Calculated properties

We ran DFT (r2SCAN) on an O atom (bonded to 1 In, 2 Ga and 1 Zn; to 1 In, 1 Ga and 1 Zn without the defect; 3.24 Å from the defect) at an O vacancy holding two H (charge 0; as two H on metals; the missing O was bonded to 2 In and 1 Ga; nearest metals Ga at 1.9 Å, In at 2.3 Å, In at 2.3 Å, In at 3.5 Å and Zn at 4.0 Å) in reduced-density amorphous InGaZnO4 (ρ = 4.75 g cm⁻³) (remark: not checked against measurements; a learned potential made the glass; with the core hole its sign may differ) and found that its initial-state O 1s binding-energy shift (relative to its element's mean in the defect-free film) is -0.16 eV and its initial-state O 1s binding-energy shift (relative to the same atom without the defect) is -0.07 eV.